## neutral SV center in 3C-SiC (cap C, side Ge, back Ge) under (−2, +2, +2)% strain
r²SCAN energies of spin-polarised determinants results
singlet–triplet splitting E(singlet) − E(triplet): 0.11 eV

## Re2Pd2Ag (P-3m1)
BEEF-vdW results
magnetization M: 0.0 μ_B/atom